Simulation summary

Compound & System & Functional & Remark & Change in initial-state O 1s binding energy caused by the defect at one atom 3.4 Å from its centre [eV] & Change in initial-state Si 2p binding energy caused by the defect at one atom 3.7 Å from its centre [eV] & Defect-induced O 1s BE shift without final-state effects (one atom 3.8 Å from the defect center, lower signed value of the 2 site types there) [eV] & Initial-state ΔBE(O 1s) due to the defect (single atom, higher ΔBE of 2 site types 3.8 Å from defect center) [eV] & Change in initial-state Si 2p binding energy caused by the defect at one atom 3.8 Å from its centre [eV] & Defect-induced Si 2p core-level binding energy shift (initial-state approximation, mean of 2 atoms at 4.1 Å from the defect centre) [eV] \\
\hline
SiO2/Si(001) interface & Si dangling bond (backed by three O) with added NH2 (charge 0; 2.7 Å into the amorphous SiO2 from the interface; nearest its centre are N at 0.3 Å, H at 1.1 Å and H at 1.1 Å) in a stack & PBEsol on HSE06 geometries & atoms' shifts narrowly missed their lab check; one small model of the interface & 0.08 & 0.05 & -0.05 & 0.02 & 0.04 & 0.04 \\